surface decomposition of SiI4* to SiI3* + I* on the Si termination of Mo5Si3(110) | rev-vdW-DF2 (remark: the barrier may be too low, as DFT didn't follow the whole path; it probably has a faster way to split) | stretched Si-I bond length in the TS geometry (bond breaking): 3.23 Å | modulus of the imaginary harmonic frequency of the transition structure on a rigid slab: 26 cm^-1 | Bader charge on the adsorbate in the transition state (net): -0.72 e | ΔE_ZPE‡ for the forward reaction: -0.02 eV